DFT results

Within PBEsol, MoTiN (space group Imma) is found to have a volume of 11.8 Å³ per atom.
Within r²SCAN, a 2D sheet of InS (indium monosulfide) (uniaxial strain of -1.2% parallel to the shortest primitive vector) is found to have an electron affinity of 4.26 eV.
Within PBE, Sn$_{2}$PbCaO$_{6}$ (space group Pmm2) is found to have a formation energy of -1.72 eV per atom.
Within optB88-vdW, ZnMg$_{3}$O$_{4}$ (space group R$\bar{3}$m) is found to have a volume of 9.7 Å³ per atom.
Within RPBE, HfNbV2O8 (space group P2) is found to have a volume of 12.8 Å³ per atom.
LiVMo2O8 (space group C2/c) was studied in PBE+U, where its magnetic moment equals 0.17 μB per atom.
In the lab, unstrained BaSe3 (BaS3 type, P-421m) shows a = 7.28, c = 4.25 Å (X-ray powder diffraction) and a density of 5.52 g/cm³ (X-ray powder diffraction). Within PBEsol, BaSe3 (space group P-421m) (+1.5% uniaxial strain along [100]) is found to have a lattice constant c of 4.122 Å, a density of 5.741 g/cm³, a mean distance to the nearest neighbour of 2.629 Å, a shortest distance from Ba to its first shell of neighbours of 3.311 Å, a longest distance from Ba to its first shell of neighbours of 4.122 Å and a mean transverse strain of -0.525 %.
Within PBE, Sn$_{2}$Cu$_{3}$Ag$_{3}$ (space group Pmm2) is found to have a density of states within about 0.2 eV of the Fermi level of 0.261 states/eV per atom.